Calculated properties

gaseous Hf(OMe)4(thf), name: tetramethoxo(tetrahydrofuran)hafnium; ωB97M-V//ωB97X-D3(BJ); O 2p share of the orbital emptied by vertical ionization: 79 %; H 1s share of the orbital emptied by vertical ionization: 14 %; C 2p share of the orbital emptied by vertical ionization: 6 %; root-mean-square radius of the orbital emptied by vertical ionization: 2.3 Å
ferroelectric orthorhombic hafnium(IV) oxide, complex of a substitutional fluorine impurity at the oxygen site and a substitutional scandium impurity at the hafnium site, charge +1, spin 1/2, on the O site with 3 Hf at a mean 2.10 Å, about C1 symmetry, nucleus: Sc with 6 O at 2.08 to 2.27 Å and 1 F at 2.15 Å, part of the defect, 2.27 Å from the atom with the most spin; DD-PBE0 on HSE06 geometries (remark: transition-metal guests' couplings missed their lab check; a lower, rearranged state exists; the electron may be partly the host's own); isotropic ⁴⁵Sc hyperfine coupling a: -8.34 MHz; axial ⁴⁵Sc hyperfine coupling b (A∥ = a + 2b): 0.89 MHz
interstitial H near the interface of SiO2 on Si(001) (model 2), 7.0 Å into the Si from interface 2, bonded to 2 Si at charge +1, bonded to 1 Si at charge -1; HSE06 hybrid DFT (remark: one site in one model; a metastable level; this method missed its lab check); transition level above valence band of Si (+1/0): 0.85 eV; transition level below conduction band of Si (+1/0): 0.28 eV; transition level above valence band of amorphous SiO2 (+1/0): 4.59 eV; transition level below conduction band of amorphous SiO2 (+1/0): 2.88 eV
amorphous Ni48Al12C40, melt-quenched; r2SCAN on PBEsol geometries (remark: some light atoms bonded to each other; not fully relaxed; a learned potential made the glass); rough share of the projected density of states at the Fermi level (on Ni): 84 %; rough share of the projected density of states at the Fermi level (on Al): 2 %; rough share of the projected density of states at the Fermi level (on C): 14 %
hexagonal pentatitanium trisilicide (Ti<sub>5</sub>Si<sub>3</sub>) (P6<sub>3</sub>/mcm), substitutional lanthanum impurity at the silicon site, rich limits set by the pure elements or spontaneous vacancies, ignoring other compounds; r2SCAN meta-GGA (remark: not checked against measurements); solution energy (Ti-rich, La from bulk La): 3.44 eV; solution energy (Si-rich, La from bulk La): 5.61 eV
amorphous 1:1:4 indium-gallium-zinc oxide, Zn atom (bonded to 5 O; to 4 O without the defect; 2.51 Å from the defect) at interstitial H (charge +1; as a hydroxyl; nearest metals Zn at 2.4 Å, Zn at 2.5 Å, Zn at 2.5 Å, Zn at 2.7 Å and In at 3.2 Å); r2SCAN meta-GGA (remark: not checked against measurements; a learned potential made the glass; without the cell's charged background, about 0.2 eV higher per unit of positive charge; with the core hole its sign may differ); initial-state Zn 1s binding-energy shift (relative to its element's mean in the defect-free film): 0.11 eV; initial-state Zn 1s binding-energy shift (relative to the same atom without the defect): 0.07 eV
reaction Ir(acac)(CO)2* + O* → Ir(CH3C(O)CC(CH3)O)(CO)2* + OH* on Ir(211) precovered with 7.7 O per nm², 1.82 nm² cell, acac: acetylacetonate; rev-vdW-DF2; C-H distance in the transition state (breaking bond): 1.37 Å; H-O distance in the transition state (forming bond): 1.24 Å; magnitude of the transition state's imaginary frequency (rigid slab): 1268 cm-1; net Bader charge on the adsorbate in the transition state: -0.66 e
transition state 1 in the aqueous-phase Ga–O scission of the Ga<sub>2</sub>O<sub>3</sub> model cluster Ga(OH)<sub>2</sub>(H<sub>2</sub>O)-OGa(OH)<sub>2</sub>(H<sub>2</sub>O) by HF, 3 further explicit waters, etchant at 1 mol/L, a path on which the metal first binds the new group; at this point: Ga-F forms; ωB97M-V/SMD//B3LYP-D4; Ga-F Wiberg bond order (forming bond): 0.14
the reaction SiH4* + F* → SiH3* + HF* on Si-terminated HfSi(210) (axes b < c < a); rev-vdW-DF2 (remark: this method missed its lab check); activation barrier from the separately adsorbed reactants: 1.71 eV
SiCl4 adsorbed on Si-terminated IrSi(011) (axes b < a < c) precovered with 3.8 PF3 per nm², 1.57 nm² cell; rev-vdW-DF2; net Bader charge on the adsorbate: 0.03 e; work function change on adsorption: -0.06 eV; highest harmonic wavenumber of the adsorbate: 590 cm-1
S_Co defect 0.2 Å beneath the Al/Co-terminated (110) surface of CoAl, S relaxes off the site; RPBE on rescaled rev-vdW-DF2 geometries (remark: the same calculation in rev-vdW-DF2 missed its lab check on pure metals); substitution energy (S taken from gaseous H2S minus H2, Co returned to ferromagnetic solid Co): -0.86 eV; segregation energy (from the like site 4.1 Å deep, negative if this site is favored): -4.00 eV
gaseous CHBrI, name: bromoiodomethyl radical; binary-encounter-Bethe (BEB) theory on Hartree-Fock orbitals with an ωB97M-V threshold (remark: this method missed its lab check); peak total electron-impact ionization cross section: 11.3 Å²
gas-phase reaction Ir(hfac)(CO)<sub>2</sub> + HCl → IrCl(CO)<sub>2</sub> + Hhfac, Hhfac: hexafluoroacetylacetone (enol), hfac: hexafluoroacetylacetonate; ωB97X-D3(BJ); activation entropy at 298 K and 1 bar (from separated reactants, singlet path): -132.0 J/(mol K); zero-point contribution to the activation enthalpy (from separated reactants, singlet path): 1.6 kJ/mol
a-SiO<sub>2</sub>, surface OH number density = 4.1 per nm², etch step (*O)2Si(OH)2 + HF(g) + H2O(g) → (*O)SiF(OH)2 + *OH + H2O(g) (HF breaking the Si-O back bond, with H2O as the proton's relay), at a site where one Si atom starts bonded to O at 1.60, O at 1.63, O at 1.64, O at 1.64 Å, 1.45 nm² cell; RPBE//r2SCAN+rVV10 (remark: r2SCAN+rVV10 missed its lab check on barriers; one patch of a glass that a learned potential made; one site of one small amorphous model; the surface is metastable, as it has a lower form); activation barrier (from the adsorbed state): 1.48 eV; transition-state energy (relative to the separated reactants): 0.63 eV; reverse barrier (from the adsorbed products): 1.06 eV
diamond (carbon), complex of a substitutional germanium atom and a substitutional nitrogen atom, charge 0, spin 1/2, about Cs symmetry, nucleus: C with 4 C at 1.54 to 1.55 Å, 2.52 Å from the atom with the most spin, mean of 2 alike; r2SCAN on HSE06 geometries (remark: in a test radical the isotropic part was over 25% off the all-electron value); isotropic ¹³C hyperfine coupling a: 13.0 MHz; axial ¹³C hyperfine coupling b (A∥ = a + 2b): 1.26 MHz
bixbyite diindium trioxide, complex of a substitutional silicon impurity at the indium site and interstitial oxygen, charge +1, C1 symmetry, local vibrational mode: the 2nd highest of 5 found about its light atoms, mainly a stretch of O-Si; r2SCAN meta-GGA (remark: its lab check passed, but had no case like this); isotope shift of the harmonic wavenumber (³⁰Si in place of ²⁸Si at the defect's Si): -6.1 cm-1; isotope shift of the harmonic wavenumber (¹⁸O in place of ¹⁶O at an O 1.70 Å from the defect's Si): -28.1 cm-1